With PBEsol on HSE06 geometries, we obtain for a $\mathrm{Al_{Ga}}$-$\mathrm{Mg_{Ga}}$ pair in wurtzite GaN in P6$_{3}$mc, No. 186 (charge 0, spin 1/2, about C1 symmetry, nucleus: Ga with 4 N at 1.91 to 1.96 Å, 1.91 Å from the atom with the most spin, the lower in isotropic coupling's size of 2 such) (remark: may not be the lowest state of this charge; not fully relaxed; the cell is far too small for this state; not a gapped ground state in this method; the isotropic part lacks core polarization) an A$_{iso}$(⁶⁹Ga) of -16.1 MHz and a ⁶⁹Ga anisotropic hyperfine parameter b (A∥ = a + 2b) of 0.92 MHz.
Calculations on a $\mathrm{N_{O}}$-$\mathrm{Zn_{Ga}}$ pair in β-Ga$_{2}$O$_{3}$ in C2/m, No. 12 (charge +2, spin 1, on the Ga site with 4 O at a mean 1.84 Å and the O site with 3 Ga at a mean 1.91 Å, about C1 symmetry, nucleus: Ga with 5 O at 1.89 to 2.04 Å, 2.44 Å from the atom with the most spin) with HSE06 (remark: the ground state is unsure; the isotropic part lacks core polarization) yield an A$_{iso}$(⁶⁹Ga) of -13.6 MHz and a ⁶⁹Ga anisotropic hyperfine parameter b (A∥ = a + 2b) of 3.78 MHz.